LiNbO3-type FeScO3; r2SCAN+U; rms vibrational amplitude of iron along a single axis at T = 0 K: 0.039 Å; rms vibrational amplitude of scandium along a single axis at T = 0 K: 0.041 Å; rms vibrational amplitude of oxygen along a single axis at T = 0 K: 0.053 Å
Ag2InGaTe4 [I-4]; r2SCAN+rVV10; r.m.s. amplitude of thermal vibration of Ag along the c-axis at T = 298 K: 0.177 Å; root-mean-square displacement of silver perpendicular to the c axis at 298 K: 0.179 Å; r.m.s. amplitude of thermal vibration of In along the c-axis at T = 298 K: 0.128 Å; root-mean-square displacement of indium perpendicular to the c axis at 298 K: 0.136 Å; r.m.s. amplitude of thermal vibration of Ga along the c-axis at T = 298 K: 0.122 Å; root-mean-square displacement of gallium perpendicular to the c axis at 298 K: 0.128 Å
Bi2Se2S [R3m]; r2SCAN+rVV10; ΔHf: -0.4 eV atom⁻¹
Ba2 O8 Sn3 [No. 12]; DFT-r2SCAN; percent a-axis strain at 1% volumetric strain: 0.50; per cent change in b-axis length for a unit-cell volume change of 1 per cent: 0.30; % change in c per 1% change in cell volume: 0.22
guanidinium tribromocadmate [No. 15], electrons in the conduction band; r2SCAN + spin-orbit coupling; highest power factor normalised by the relaxation time at 300 K: 2.8 ×10¹⁰ W/(m K² s); highest power factor normalised by the relaxation time at 600 K: 7.5 ×10¹⁰ W/(m K² s); highest power factor normalised by the relaxation time at 900 K: 13 ×10¹⁰ W/(m K² s)
Mg1 Rb6 S4 [No. 186]; r2SCAN+rVV10; r.m.s. amplitude of thermal vibration of Rb along the c-axis at T = 298 K: 0.164 Å; root-mean-square displacement of rubidium perpendicular to the c axis at 298 K: 0.152 Å; r.m.s. amplitude of thermal vibration of Mg along the c-axis at T = 298 K: 0.126 Å; root-mean-square displacement of magnesium perpendicular to the c axis at 298 K: 0.116 Å; r.m.s. amplitude of thermal vibration of S along the c-axis at T = 298 K: 0.139 Å; root-mean-square displacement of sulfur perpendicular to the c axis at 298 K: 0.131 Å
Ga3AlN4 [Cm], holes; r2SCAN + spin-orbit coupling; thermoelectric power at 300 K and a carrier density of 1e+18 cm⁻³: 632 uV/K; thermoelectric power at 300 K and a carrier density of 1e+19 cm⁻³: 435 uV/K; thermoelectric power at 300 K and a carrier density of 1e+20 cm⁻³: 248 uV/K; thermoelectric power at 300 K and a carrier density of 1e+21 cm⁻³: 93 uV/K
Ge1 Ir2 La1 Si1 [No. 107]; DFT-r2SCAN; Tc assuming an effective Coulomb repulsion μ* of 0.10: 0.00 K; Tc assuming an effective Coulomb repulsion μ* of 0.16: 0.00 K